Simulation summary

## Cu2Ga2Te3S (C2), (20-1) surface, ending in Cu over S, from the bulk band edges
HSE06 hybrid DFT results
ionization potential: 5.36 eV

## monoclinic CaTe2O5 (P2_1/c)
r2SCAN meta-GGA results
nearest neighbours (Te–O): 1.85 Å
nearest neighbours (Ca–O): 2.30 Å

## cubic ordered Ge0.125Si0.875 (P-43m), V_Ge, in the growth limit that most favours this defect
r2SCAN with HSE06 band edges results
formation energy with Fermi level in mid gap: 4.23 eV

## monoclinic In2Li2SiSe6 (Cc), Li_In, 4a (0.34, 0.07, 0.01)
r2SCAN+rVV10 with HSE06 band edges results
remark: further charges may be stable
emission width at 300 K (electron capture at charge -1): 0.47 eV

## alpha-quartz SiO2 (P3221), B on Si's site next to Ga on Si's site
HSE06 hybrid DFT results
transition level above valence band (-1/-2): 3.64 eV
transition level below conduction band (-1/-2): 4.14 eV

## orthorhombic calcium scandate (Cmcm), Zr_Sc, in the growth limit that most favours this defect
r2SCAN with HSE06 band edges results
remark: further charges may be stable
formation energy with Fermi level at valence band top (charge +1): -3.84 eV

## orthorhombic BeMgO2 (Pna2_1), Cl_O, 4a (0.11, 0.15, 0.43)
r2SCAN with HSE06 band edges results
transition level above valence band (+1/0): 6.43 eV
transition level below conduction band (+1/0): 0.12 eV

## 4H-silicon carbide, Cl_C–N_i complex
HSE06 hybrid DFT results
remark: Cl_C–N_i(+2) is lower with its parts further apart
net spin moment (charge +2): 0 μB

## Mg2HfO4 (C2/m), Dy on Mg's site
r2SCAN with HSE06 band edges results
remark: further charges may be stable
emission width at 300 K (hole capture at charge 0): 0.73 eV

## triclinic sodium ferrate(IV) (P-1), (001) facet, Na-terminated, with O beneath
r2SCAN+U results
outer atoms move out from slab middle (Na): -0.24 Å

## NbPt3 (Pmmn), (010) surface, ending in half a plane of Pt over NbPt
r2SCAN meta-GGA results
surface energy: 2.32 J/m²

## CaCu5-type Cu5Sr (P6/mmm), neutral V_Cu, Cu-rich chemical potential, lattice site 2c, frac. coords. [1/3, 2/3, 0]
r2SCAN meta-GGA results
unrelaxed formation energy: 0.81 eV
change of net moment: 0.0 μB

## monoclinic rubidium chlorochromate(10-1) surface (P2_1/c), Cl-terminated, with a half layer of O, Cr (out of CrO), Rb (out of RbO), O (out of RbO), O (out of CrO), Cl, a half layer of O and CrO beneath
r2SCAN meta-GGA results
outer atoms move out from slab middle (Cl): 0.44 Å

## cubic SrTiO3 (Pm-3m), (210) surface, ending in half a plane of SrO over TiO2
r2SCAN meta-GGA results
outer atoms move out from slab middle (Sr): -0.12 Å
outer atoms move out from slab middle (O): -0.11 Å

## tetragonal Mn2USi2(001) surface (I4/mmm), terminated by a half layer of U, with Si beneath
r2SCAN meta-GGA results
work function: 3.18 eV

## HfZrO4 (Pc), Mg on Hf's site next to Ti on Hf's site, an ordered alloy
HSE06 hybrid DFT results
remark: the host may rearrange around Mg_Hf–Ti_Hf(+2); the host may rearrange around Mg_Hf(+1); a lower state of Mg_Hf(+1) may be missing; the host may rearrange around Ti_Hf(+2)
binding energy (positive if they attract) (Fermi level at the host's own trapped hole's level): 0.22 eV

## zinc-blende GaAs (F-43m), Sn on Ga's site next to a vacancy of As
HSE06 hybrid DFT results
remark: Sn_Ga–v_As can rearrange into a lower defect
metastable transition level above valence band (+2/+1): 0.76 eV
metastable transition level below conduction band (+2/+1): 0.58 eV
metastable transition level above valence band (+1/0): 0.50 eV
metastable transition level below conduction band (+1/0): 0.85 eV

## spinel magnesium scandium selenide, V_Se
HSE06 hybrid DFT results
remark: further charges may be stable
transition level above valence band (+2/+1): 1.90 eV
transition level below conduction band (+2/+1): 0.13 eV
transition level above valence band (+1/0): 1.92 eV
transition level below conduction band (+1/0): 0.11 eV

## tetragonal B2AsP (P-4m2), P_B
r2SCAN with HSE06 band edges results
zero phonon line (hole capture at charge +1): 0.96 eV
relaxation energy (hole capture at charge +1): 0.21 eV
mean phonon energy (hole capture at charge +1): 44 meV
lower bound on the Huang Rhys factor (hole capture at charge +1): 4.7
classical barrier to nonradiative capture (hole capture at charge +1): 0.67 eV
emission peak if radiative (hole capture at charge +1): 0.75 eV

## Cd2B2O5 (P-1), N on O's site, site 2i at 0.48 0.15 0.7
HSE06 hybrid DFT results
transition level above valence band (+1/0): 0.07 eV
transition level below conduction band (+1/0): 4.29 eV
transition level above valence band (0/-1): 2.26 eV
transition level below conduction band (0/-1): 2.10 eV

## zircon (ZrSiO4), La_Zr–N_O complex
r2SCAN meta-GGA results
remark: La_Zr–N_O(+3) may not be converged; the host may rearrange around La_Zr–N_O(+3)
metastable transition level above valence band (+3/+2): 0.55 eV

## monoclinic Al2Ca3P4 (C2/c), O_P, crystallographic site 8f, atomic coordinates (0.16, 0.09, 0.94)
r2SCAN with HSE06 band edges results
remark: further charges may be stable
emission width at 300 K (hole capture at charge -1): 0.45 eV

## RuAl0.5Hf0.5 (Pm-3m), disordered solid solution
r2SCAN meta-GGA results
energy of formation: -0.80 eV per atom

## γ-tin(IV) nitride, Sn_i
HSE06 hybrid DFT results
remark: further charges may be stable
transition level above valence band (+1/0): 1.64 eV
transition level below conduction band (+1/0): 0.00 eV